DFT results

| formula | symmetry | case | functional | remark | result |
|---|---|---|---|---|---|
| LiCrSe2 (lithium chromium selenide) | - | (11-20)-oriented slab, around 7 Å thick, {110} surface in the parent cubic setting, substitutional Na on the outermost Li sites | r2SCAN | - | net spin moment 0.75 μB per atom |
| In5AlSb6 (indium aluminum antimonide) | P3m1 | Te_{Sb} (site 4 of 6), substitution level 1/18 | N12 | doubtful: it includes the strain energy of another functional's geometry | energy of substitution 0.13 eV |
| ZrTa2C (zirconium tantalum carbide) | Cmmm | (100) surface, 7.2 Å thick | r2SCAN | - | average DOS within approximately ±0.2 eV of the Fermi level 0.865 states/eV per atom |
| Ti6MoCo5 intermetallic | Immm | - | BEEF-vdW | doubtful: it includes the strain energy of another functional's geometry | ΔEf -0.34 eV per atom |
| CrS5SeTa2 | Cm | nanosheet, 2 ML | r2SCAN | - | average DOS within approximately ±0.2 eV of the Fermi level 0.362 states/eV per atom; spin polarisation of the electronic states near the Fermi level -100 %; max. atomic spin moment ms 2.265 μ_B |
| Ag2HgS4Si | Pmn21 | - | r2SCAN | - | atomic volume 22.4 A^3/atom |
| In2GaAlS6 (indium gallium aluminum sulfide) | C2/c | (010) surface, 7.8 Å thick | HSE06 | - | electron affinity (EA) 4.65 eV |
| ZrRuIn intermetallic | - | (010)-oriented slab, ~12 Å thick ({001} of the parent tetragonal lattice), outermost In replaced by Zn | HSE06 | - | WF 2.87 eV |
| CaSn2O3 (calcium tin oxide) | Pnma | nanosheet, 2 ML | rVV10 | - | electron affinity (EA) 3.23 eV |
| Nb3CrAl2C2 (niobium chromium aluminum carbide) | P3m1 | - | HSE12 | - | average DOS within approximately ±0.4 eV of the Fermi level 0.269 states/eV per atom |
| half-Heusler RhScTe | - | Pd_{Rh}, substitution level 1/8 | PBEsol | - | energy of substitution 0.89 eV |
| HgLi2Se4Si | I-42m | - | HSE12 | - | theoretical direct gap Eg,dir 2.628 eV |
| Y2Ni6AlTl3 intermetallic | C2/m | - | TM | doubtful: it includes the strain energy of another functional's geometry | ΔEf -0.16 eV per atom |
| Nb2S (niobium sulfide) | C2/m | (100) surface, 20.4 Å thick | PET-OMat-S (machine-learned potential) | - | surface energy per unit area 0.95 J/m² |
| Ag2Al | Cm | (010) surface, 4.4 Å film | HSE06 | - | theoretical bandgap 0.00 eV |
| BrCoTe | C2/m | nanosheet, number of layers: 1 | rVV10 | - | ΔEf -0.28 eV per atom |
| ScZnIn2 intermetallic | - | (001)-oriented slab, ~7 Å thick ({0001} of the parent hexagonal lattice), outermost In replaced by Mg | PBEsol | - | average DOS within approximately ±0.2 eV of the Fermi level 0.756 states/eV per atom |
| Y3In3ZrTe8 (yttrium indium zirconium telluride) | R-3m | - | r2SCAN+D3(BJ)-ATM+SOC | - | ΔEf -1.12 eV per atom |
| ScIn3S6 (scandium indium sulfide) | P21/m | Y_{Sc}, substitution level 1/4 | HISS | - | theoretical widest DOS gap near the Fermi level EF 2.503 eV; theoretical HOMO-LUMO energy gap ΔEHL 2.503 eV |
| LaRh6Sn4 intermetallic | P-6m2 | - | MS-B86bl | - | average DOS within approximately ±0.4 eV of the Fermi level 0.483 states/eV per atom |
| Ta3B4 (tantalum boride) | Immm | S_{B} (3-fold site), substitution level 1/20 | r2SCAN | - | energy of substitution 5.54 eV |
| FeIr3Ga2 | P4/mmm | (101) surface, 11.4 Å film | HSE06 | - | net spin moment 0.68 μB per atom |
| O5Se2Tl2 | P1 | neutral Vac_{O} (site 2 of 5), pure-element reservoirs, 27-atom supercell | LDA | doubtful: it includes the strain energy of another functional's geometry | formation energy E_f 2.29 eV |
| BaAu2 | I41/amd | (100) surface, 8.9 Å film | r2SCAN | - | surface energy per unit area 0.73 J/m² |
| FeSc2SiSn | C2/m | neutral Fe_{Si}, pure-element reservoirs, 30-atom supercell | SevenNet-l3i5 (machine-learned potential) | - | formation energy E_f 1.94 eV |
| PrCd2 intermetallic | P6/mmm | (10-10) surface, 8.8 Å thick | PBEsol | - | WF 4.22 eV |
| As2Hg3S3Se10Zn12 | Cm | widely separated impurity pair | r2SCAN | doubtful: the reference from which the result counts may be unsound | binding energy Eb of the defect pair (negative for attraction) -0.298 eV |
| YbBr2 | Pbcn | (001) surface, 10.8 Å film | PBEsol | - | surface energy per unit area 0.31 J/m² |
| Ge5S2SeTe2(010) | Cm | 5.9 Å thick | MS-PBEl | - | theoretical direct gap Eg,dir 0.458 eV |
| Y6AsSb5 | C2/m | neutral Sb vacancy (site 1 of 3), 36-atom cell | r2SCAN | - | average displacement of first-nearest-neighbor atoms away from the defect site 0.037 Å; maximum host-atom displacement 0.086 Å |
| Ba4SrZn5 intermetallic | P4/mmm | (110) surface, 8.4 Å thick | PBEsol | - | WF 2.60 eV |
| BrClO4U2 | - | nanosheet | PBEsol | - | net spin moment 0.25 μB per atom |